{"formula": "antiperovskite Co3SnC", "case": "biaxial ε∥ = +1.2%, (001) plane", "xc": "LDA", "density of states within about 0.2 eV of the Fermi level [states/eV per atom]": 1.016, "spin polarisation near the Fermi level [%]": 7.24, "largest spin moment on one atom [μB]": 0.364}